Simulation summary

According to r²SCAN+rVV10, an aluminum carbide (0001) (R-3m)/bismuth oxytelluride (112) (I4/mmm) junction has a W_sep of 0.64 J/m2, a shortest distance across the interface of 1.91 Å and an interface dipole of -0.20 eV. According to r²SCAN+rVV10 with HSE06 band edges, a film of TiGa3(112) (I4/mmm) on yttrium niobate (010) (C2/c) (remark: this method failed a lab check: a barrier's change between two metals on one substrate) has an electron Schottky barrier of 0.46 eV and a hole Schottky barrier of 4.73 eV.